{"compound": "Ga3PtZr4", "space_group": "Pmm2", "method": "DFT-r2SCAN", "plasma frequency [eV]": 3.03, "rms Fermi velocity [×10⁵ m/s]": 3.36, "resistivity times mean free path [×10⁻¹⁶ Ω m²]": 19.6, "lowest plasma frequency [eV]": 1.82, "highest plasma frequency [eV]": 3.85, "resistivity times mean free path along best axis [×10⁻¹⁶ Ω m²]": 12.2}